Computed values

Q: What does r2SCAN give for orthorhombic TiY<sub>2</sub>O<sub>5</sub> (Pnma)?
A: The heat of formation is -3.74 eV/atom.

Task: estimate the r2SCAN result for Ti2FeHg2 (I4/mmm).
Answer: heat of formation -0.08 eV/atom

Q: What does r2SCAN give for Cd<sub>3</sub>GeAs<sub>2</sub>S<sub>2</sub> (P-4m2)?
A: The heat of formation is -0.44 eV/atom.

Q: What does r2SCAN give for pyrite-type RhSe<sub>2</sub>?
A: The heat of formation is -0.46 eV/atom.

Q: What does r2SCAN give for WSc<sub>2</sub>O<sub>6</sub> (P2/c)?
A: The heat of formation is -3.20 eV/atom.

Task: estimate the r2SCAN result for RhNiPrAs<sub>2</sub> (P4/nmm).
Answer: heat of formation -0.97 eV/atom

Task: estimate the r2SCAN result for Pa<sub>3</sub>LiO<sub>8</sub> (I4/mmm).
Answer: heat of formation -3.70 eV/atom

Task: estimate the r2SCAN result for RbBa4O4 (I4/mmm).
Answer: heat of formation -2.35 eV/atom

Q: What does r2SCAN give for TiMgTeO<sub>6</sub> (P321)?
A: The heat of formation is -2.33 eV/atom.

Q: What does r2SCANh give for Cu8Cd7PdAl8S24 (P1)?
A: The heat of formation is -0.89 eV/atom.

Q: What does r2SCAN+U give for Na2ZnNiO4 (P2/c)?
A: The heat of formation is -1.43 eV/atom.

Task: estimate the r2SCAN result for SrNb2Se4 (P212121).
Answer: heat of formation -1.40 eV/atom

Task: estimate the r2SCAN+rVV10 result for UO<sub>2</sub>Cl<sub>2</sub> (Pnma).
Answer: heat of formation -2.65 eV/atom
Experiment gives it a formation enthalpy of -1243.2 kJ/mol (powder, 298.15 K, solution calorimetry).

Task: estimate the r2SCAN result for Li4Be4Sb3As (I-42m).
Answer: heat of formation -0.37 eV/atom

Q: What does r2SCAN+rVV10 give for ordered BeGe<sub>0.5</sub>Si<sub>0.5</sub>As<sub>2</sub> (Cc)?
A: The heat of formation is -0.26 eV/atom.

Q: What does r2SCAN give for Be<sub>2</sub>RuH<sub>6</sub> (R-3)?
A: The heat of formation is -0.11 eV/atom.